Simulation summary

(101) surface of α-cristobalite SiO2 with 4.9 Q³ silanols/nm², band of the O-H stretch of hydrogen-bonded OH bonded to Hf and Si (one mode per cell) at the reacting site before the step O-HfCl3* + iPrOH → O-HfCl2(OiPr)* + HCl (earlier: HfCl4 binds at O-H and loses Cl as HCl), simulation cell of 1.6 nm²; r2SCAN+rVV10 (remark: such values missed their lab check in r2SCAN+rVV10; rough for a hydrogen-bonded group); anharmonic vibrational frequency in the Morse approximation: 3326 1/cm